| Compound | Symmetry | Case | Theory | Remark | Result |
|---|---|---|---|---|---|
| MnZnS2 | - | (110) film, about 7 Å thick ({100} on the underlying cubic axes) | DFT (r2SCAN) | - | average DOS within approximately ±0.2 eV of the Fermi level 0.117 states/eV per atom; spin polarisation of the electronic states near the Fermi level 11.93 %; largest atomic spin magnetic moment 4.225 μB |
| β-AlLi | - | (110) slab, 11.2 Å film | DFT (r2SCAN) | - | average DOS within approximately ±0.2 eV of the Fermi level 0.227 states/eV per atom |
| orthorhombic NbPS | Immm | (001) slab, 6.0 Å film | DFT (PBE) | - | average DOS within approximately ±0.2 eV of the Fermi level 0.472 states/eV per atom |
| hexagonal HfNi2Sb (hafnium nickel antimonide) | P63/mmc | (10-10) slab, 7.3 Å film | RPBE | - | average DOS within approximately ±0.2 eV of the Fermi level 0.600 states/eV per atom |
| tetragonal Pd-Au compound PdAu | P4/nmm | (100) slab, 5.7 Å film | DFT (PBE) | - | average DOS within approximately ±0.2 eV of the Fermi level 1.190 states/eV per atom |
| orthorhombic Ni-Ga-Bi compound Ni2GaBi | Pmn21 | - | vdW-DF-C09 | - | average DOS within approximately ±0.2 eV of the Fermi level 0.623 states/eV per atom |
| rhombohedral In2NSb | R3m | (11-20) slab, 7.8 Å film | DFT (PBEsol) | doubtful | average DOS within approximately ±0.2 eV of the Fermi level 0.151 states/eV per atom |
| hexagonal Hf-Re compound HfRe2 | P63/mmc | (10-10) slab, 4.5 Å film | DFT (PBEsol) | - | average DOS within approximately ±0.2 eV of the Fermi level 1.504 states/eV per atom |
| tetragonal Ti2ZrN2O | I4mm | (110) slab, 10.9 Å film | DFT (r2SCAN) | - | average DOS within approximately ±0.2 eV of the Fermi level 0.434 states/eV per atom |
| monoclinic Fe-Ni compound FeNi2 | P2/m | (001) slab, 18.1 Å film | optB88-vdW | - | average DOS within approximately ±0.2 eV of the Fermi level 0.972 states/eV per atom; spin polarisation of the electronic states near the Fermi level -66.34 %; largest atomic spin magnetic moment 2.868 μB |
| Ni3Al4 | C2/m | (001) surface, 9.1 Å film | DFT (PBEsol) | - | average DOS within approximately ±0.2 eV of the Fermi level 0.567 states/eV per atom |
| orthorhombic ordered W0.5Mo0.5N | Imm2 | - | optB88-vdW | - | average DOS within approximately ±0.2 eV of the Fermi level 0.539 states/eV per atom; average v_F 5.661 10⁵ m/s |
| hexagonal ordered Hf0.5Ti0.5N | P-6m2 | (11-20) slab, 7.6 Å film | DFT (PBE) | - | average DOS within approximately ±0.2 eV of the Fermi level 0.604 states/eV per atom |
| rhombohedral Cd2NF | R-3m | (11-20) slab, 6.9 Å film | DFT (LDA) | doubtful | average DOS within approximately ±0.2 eV of the Fermi level 0.209 states/eV per atom |
| monoclinic V2SbTeS | P21/m | (010) slab, 11.6 Å film | DFT (PBEsol) | - | average DOS within approximately ±0.2 eV of the Fermi level 0.771 states/eV per atom |
| rhombohedral NiCaPI | R3m | two-dimensional (2D) nanosheet, 2 layers | DFT (LDA) | - | average DOS within approximately ±0.2 eV of the Fermi level 0.826 states/eV per atom; largest atomic spin magnetic moment 0.000 μB |
| hexagonal NbSiC2 | P63mc | (10-10) slab, 13.8 Å film | r2SCAN+rVV10 | - | average DOS within approximately ±0.2 eV of the Fermi level 0.255 states/eV per atom |
| ZrTiCS | R3m | - | DFT (PBE) | - | average DOS within approximately ±0.2 eV of the Fermi level 0.386 states/eV per atom; average v_F 2.986 10⁵ m/s |
| orthorhombic Nb-W-Mo compound NbWMo2 | Cmm2 | (010) slab, 6.8 Å film | DFT (PBE) | - | average DOS within approximately ±0.2 eV of the Fermi level 1.016 states/eV per atom |
| Ga2NP | P3m1 | - | DFT (PBE) | - | average DOS within approximately ±0.2 eV of the Fermi level 0.083 states/eV per atom |
| orthorhombic FeOCl | Pmmn | two-dimensional (2D) nanosheet, 2 layers | rev-vdW-DF2 | not the ground state | average DOS within approximately ±0.2 eV of the Fermi level 1.039 states/eV per atom; spin polarisation of the electronic states near the Fermi level -45.68 %; largest atomic spin magnetic moment 3.358 μB |
| orthorhombic CaZn2Si2 (calcium zinc silicide) | Imm2 | (100) slab, 6.1 Å film | PBE+D3(BJ) | - | average DOS within approximately ±0.2 eV of the Fermi level 0.374 states/eV per atom |
| tetragonal Ti-Ag compound TiAg | P4/nmm | (100) slab, 7.1 Å film | optB86b-vdW | - | average DOS within approximately ±0.2 eV of the Fermi level 0.915 states/eV per atom |
| rhombohedral NiCoO2 (nickel cobalt oxide) | R-3m | (11-20) slab, 7.0 Å film | DFT (PBEsol) | - | average DOS within approximately ±0.2 eV of the Fermi level 0.764 states/eV per atom |
| delta-TiH2 | - | - | DFT (PBEsol) | - | average DOS within approximately ±0.2 eV of the Fermi level 0.578 states/eV per atom; average v_F 1.911 10⁵ m/s |
| rhombohedral Sm | R-3m | (0001) slab, 6.1 Å film | DFT (PBE) | - | average DOS within approximately ±0.2 eV of the Fermi level 7.375 states/eV per atom; spin polarisation of the electronic states near the Fermi level 84.29 %; largest atomic spin magnetic moment 5.719 μB |
| HfSeTe | P3m1 | sheet, 4 layers | PBE+D3(BJ) | - | average DOS within approximately ±0.2 eV of the Fermi level 0.212 states/eV per atom |
| orthorhombic NiTiGeSi | Pmn21 | - | DFT (LDA) | - | average DOS within approximately ±0.2 eV of the Fermi level 0.327 states/eV per atom |
| NbWMoC3 | Amm2 | (010) surface, 8.9 Å film | DFT (PBEsol) | - | average DOS within approximately ±0.2 eV of the Fermi level 0.544 states/eV per atom |
| 4H-Ag | P63/mmc | - | MS2 | - | average DOS within approximately ±0.2 eV of the Fermi level 0.269 states/eV per atom; average v_F 13.66 10⁵ m/s |
| monoclinic ReMoS2Se2 | Cm | two-dimensional (2D) nanosheet, 2 layers | optB88-vdW | - | average DOS within approximately ±0.2 eV of the Fermi level 0.442 states/eV per atom |
| TiMo | Cmmm | (010) surface, 9.3 Å film | DFT (PBE) | - | average DOS within approximately ±0.2 eV of the Fermi level 1.200 states/eV per atom |